Calculated properties

At the DFT-PBE level, monoclinic InGa2AlO6 [Cm] shows an a of 12.74 Å, a unit cell dimension b of 3.139 Å, a lattice parameter c of 5.962 Å, a mass density of 5.388 g/cm3, a mean distance to the closest neighbouring atom of 1.873 Å and a β (conventional cell) of 102.7 degrees.
At the PBE+D3(BJ) level, orthorhombic MoReSe4 [Pmma] shows an a of 12.77 Å, a unit cell dimension b of 3.218 Å, a lattice parameter c of 5.665 Å, a mass density of 8.532 g/cm3, a mean distance to the closest neighbouring atom of 2.513 Å and an average spacing between adjacent layers of 6.385 Å.
According to PBE+D3(BJ), trigonal Sn2PtS6 [P-3m1] has an a of 3.631 Å and a lattice parameter c of 16.42 Å.
According to DFT-PBE, La substituting for Ba (13-fold site) in Ba5Si3 [P4/ncc] (1 in 20) has an a of 8.444 Å, a lattice parameter c of 16.70 Å, a mean dopant-site bond length (CN = 13) of 3.704 Å and a change in cell volume per atom of -1.499 %.
At the DFT-PBEsol level, In substituting for Si (site 2 of 2) in orthorhombic PtNiSi2 [Pmn21] (12.5% In) shows an a of 3.519 Å, a unit cell dimension b of 5.408 Å, a lattice parameter c of 5.867 Å, a mean dopant-site bond length (CN = 8) of 2.679 Å and a change in cell volume per atom of 3.794 %.
According to DFT-r2SCAN, monoclinic La2TaNbO8 [C2] has an a of 7.283 Å, a unit cell dimension b of 11.49 Å and a lattice parameter c of 5.175 Å.
At the DFT-r2SCAN level, Ti2Si3C5 [P3m1] shows an a of 3.170 Å and a lattice parameter c of 13.13 Å.
According to DFT-r2SCAN, cubic Be4Te3Se [P-43m] has an a of 5.543 Å.